DFT results

At the PBEsol level, CaGeTe2 (Pm) shows a shear modulus (Hill average) of 19.43 GPa, a Young's modulus (Hill average) of 49.37 GPa, a Poisson's ratio (Hill average) of 0.270, a longitudinal speed of sound in a polycrystal of 3.444 km/s and a transverse speed of sound in a polycrystal of 1.932 km/s.